{"compound": "Ag₇Al₃", "space_group": "Pmm2, No. 25", "system": "(110) surface, slab thickness = 7.1 Å", "method": "GGA-PBEsol", "remark": "doubtful", "density of electronic states g(E) within roughly 0.2 eV on either side of the Fermi level [states/eV per atom]": 0.428}